Task: estimate the r2SCAN+rVV10 result for Bi(0001) on Sn-ended Ti2SnC(0001) (211 MAX structure).
Answer: work of adhesion (lesser of the work of separation and twice the metal surface energy) 0.47 J m-2

Task: estimate the r2SCAN shifted to the HSE06 gap result for LiRhF6 (R-3).
Answer: direct optical absorption coefficient α at λ = 589 nm 34 per μm

Task: estimate the DFT (r2SCAN) result for WO3 (P21/c).
Answer: electron polaron effective mass 0.74 mₑ

Task: estimate the DFT (r2SCAN) result for Mg4Au2Ga (R-3m).
Answer: electric field gradient (EFG) V_zz at gold nuclei -0.74 ×10²¹ V/m², EFG asymmetry (Au) 0.00, unsigned quadrupole coupling constant (QCC) of Au 9.82 MHz and max. NQR freq. (Au) 4.91 MHz

Q: What does DFT (r2SCAN) give for Sr2NiCuN (P4/mmm)?
A: The universal anisotropic index is 0.80.

Task: estimate the DFT (r2SCAN) result for LaTiIr2Zn (I-4m2).
Answer: electric field gradient (EFG) V_zz at iridium nuclei -23.1 ×10²¹ V/m², EFG asymmetry (Ir) 0.57, unsigned quadrupole coupling constant (QCC) of Ir 455 MHz and max. NQR freq. (Ir) 240 MHz

Task: estimate the r2SCAN+rVV10 result for a LaSe(100) [Fm-3m]/TaP(001) [I4_1md] stack (remark: the work of separation and contact potential missed their lab checks).
Answer: work of interfacial separation 1.57 J m-2

Task: estimate the r2SCAN+rVV10 result for the 193Ir Mössbauer spectrum of Ba2NiIr (R3m).
Answer: electric quadrupole splitting at the iridium nucleus 1.68 mm/s, electric field gradient (EFG) V_zz at iridium nuclei 10.9 ×10²¹ V/m² and EFG asymmetry (Ir) 0.00

Task: estimate the r2SCAN+SOC result for cementite (iron carbide).
Answer: m_L(C) with spins along the a direction -0.002 μB and orbital contribution to the C magnetic moment with spins oriented along the c axis -0.002 μB

Q: What does HSE06+SOC give for AgCuIn2Se4 (I-42m)?
A: The undoped conductivity σ divided by scattering time τ at 300 K is 1.3e-05 ×10¹⁸ per Ω m s.

Q: What does r2SCAN+SOC give for holes in Ca2AuN (Cmcm) (remark: The undoped crystal's own electrons and holes change the coefficient by 10 μV/K or more up to 10²⁰ per cm³ at 300 K, up to 10²⁰ at 600 K and up to 10²¹ at 900 K, and the second set's often at heavier doping and lower temperature too. Those values, of which some even have their sign reversed, hang on the overlap, and on giving electrons and holes the same relaxation time. r2SCAN can close a real gap. HSE06 gives these bands no gap)?
A: The S (600 K, doping 1e+18 cm⁻³) is 2 uV/K.

Q: What does DFT (r2SCAN) give for Mg6Pd2Au (P-3m1)?
A: The unsigned quadrupole coupling constant (QCC) of Au is 52.0 MHz and the max. NQR freq. (Au) is 26.0 MHz.